DFT results

## diamond-cubic germanium [Fd3̄m], In on a lattice site adjacent to a single vacancy, at the measured lattice, charge -2, spin 1/2, about C2h symmetry, nucleus: Ge with 3 Ge at 2.45 to 2.50 Å and 1 In at 2.86 Å, with the most spin, mean of 4 alike
PBEsol on HSE06 geometries results
remark: probably depends on the cell's size; sensitive to the k-mesh
local spin population from Voronoi analysis: 0.072 electrons

## P42/nmc tetragonal HfO₂:(Sc,H), Sc on 6.25% of cation sites, H on 3.12% of anion sites, stress-free, one quasi-random Hf30Sc2O62H2 cell
r2SCAN+rVV10 results
remark: not checked against measurements; the cell is held, and may deform if free
one third of the trace of the optical dielectric tensor: 4.77

## bimolecular gas-phase exchange TiF₄ + In(CH₃)₃ → Ti(CH₃)F₃ + In(CH₃)₂F
ωB97X-D3(BJ) results
activation entropy at 298 K and 1 bar relative to the separated reactants on the singlet surface: -181.4 J/(mol K)
change in zero-point energy on going from the free reactants to the singlet transition state: 6.9 kJ mol⁻¹

## 4H-SiC [P63mc], B on Si's site next to interstitial F, 4H polytype, charge -1, spin 1/2, on the quasi-cubic site of Si, about C1 symmetry, nucleus: Si with 4 C at 1.80 to 1.91 Å, 1.8 Å from the atom with the most spin
DFT-HSE06 results
remark: this charge is never the stable one
local spin population from Voronoi analysis: 0.047 electrons
atomic s spin population ρ_s (PAW sphere): 0.001 electrons
integrated p spin density inside the atomic PAW sphere: 0.001 electrons
d contribution to the site's PAW-sphere spin magnetisation: 0.017 electrons

## cubic rhodium [Fm3̄m], Al_Rh + N_i defect complex, 108-site supercell, 3.38 Å apart, sharing 3 host neighbours, N beside 6 Rh
PBEsol on rescaled r2SCAN geometries results
remark: not checked against measurements
binding energy (positive for attraction): 0.134 eV

## zincblende Zn₀.₆₇Mg₀.₃₃O with 4.17% Al and 2.08% charge-compensating vacancies on the cation sublattice, stress-free, one quasi-random Zn29Mg16Al2O48 cell
DFT (LDA) results
remark: not checked against measurements
cell length a: 4.491 Å

## molybdenite (molybdenum disulfide) [P6₃/mmc], Ta substituting for Mo adjacent to a H interstitial defect, 2H polytype, at the measured lattice, charge 0, C2v symmetry, local vibrational mode: the highest of 4
DFT-PBEsol results
harmonic wavenumber ν̃: 1548 cm⁻¹

## alpha-alumina [R3̄c], Mg substituting for Al adjacent to N substituting for O, charge -1, spin 1/2, about C1 symmetry, nucleus: Al with 1 N at 1.88 Å and 5 O at 1.88 to 1.97 Å, 1.88 Å from the atom with the most spin
DD-PBE0 on HSE06 geometries results
remark: the isotropic part lacks core polarization
isotropic hyperfine parameter a for ²⁷Al: -27.1 MHz
²⁷Al anisotropic hyperfine constant b (A∥ = a + 2b): 1.47 MHz

## the gas-phase reaction MoCp2 + SiH(OSiH3)3 → MoH(Si(OSiH3)3)Cp2, second reactant: a molecular model of a hydride; surface modeled: silica
PW6B95-D3(BJ)//ωB97X-D3(BJ) results
remark: not checked against measurements; spin-contaminated
ΔH‡(298 K) relative to separated reactants on the singlet surface: 4.6 kJ mol⁻¹

## amorphous Si2N2O with 1.7 NH2, 3.4 OH and 3.4 NH per nm², reaction NH2* + N2H4 → NHNH2* + NH3 (surface group's replacement), 1.18 nm² cell
transition-state theory on r2SCAN+rVV10 results
remark: not checked against measurements; its edge-sharing tetrahedra may be unusually reactive; one patch of a glass that a learned potential made
lg(r/s⁻¹) per vacant site for reaction from the gas phase at 200 °C and 1 Torr: -4.6
lg(r/s⁻¹) per vacant site for reaction from the gas phase at 300 °C and 1 Torr: -3.7
lg(r/s⁻¹) per vacant site for reaction from the gas phase at 400 °C and 1 Torr: -3.1
log_10 k(100 °C) for barrier crossing by the adsorbed reactant (k in s⁻¹): -5.9
log_10 k(200 °C) for barrier crossing by the adsorbed reactant (k in s⁻¹): -2.1
log_10 k(300 °C) for barrier crossing by the adsorbed reactant (k in s⁻¹): 0.4

## MgO [Fm-3m], Ga on Mg's site next to Ga on Mg's site, charge +1, spin 1/2, about C2v symmetry, nucleus: Ga with 6 O at 2.03 to 2.04 Å, part of the defect, 3.07 Å from the atom with the most spin
r2SCAN on HSE06 geometries results
remark: this charge is never the stable one; the isotropic part lacks core polarization; in a test radical the isotropic part was over 25% off the all-electron value
gallium-69 contact hyperfine constant: 169 MHz
anisotropic part (A∥ − a_iso)/2 of the ⁶⁹Ga hyperfine interaction: -0.10 MHz

## V_O near the interfaces of SiO₂ on polar-terminated GaN, 3.0 Å into the amorphous SiO2 from interface 1, the Ga face, (0001), of GaN against SiO2, total charge 0, reaction: among the atoms of Si-Si + HF, a step that breaks Ga-F, Si-Si and O-H and forms Ga-H, Si-F and Si-F
r2SCAN+rVV10 + transition-state theory with a kT/h prefactor results
remark: one path at one site in one model; a more direct path may be much lower; more than one step, with one saddle converged; not checked against measurements
log10 of the ZPE-corrected forward rate constant in s⁻¹ at 125 °C: -2.4
log10 of the ZPE-corrected forward rate constant in s⁻¹ at 400 °C: 4.1
log10 k_r (s⁻¹, ZPE-corrected, T = 125 °C): -18.7
log10 k_r (s⁻¹, ZPE-corrected, T = 400 °C): -5.6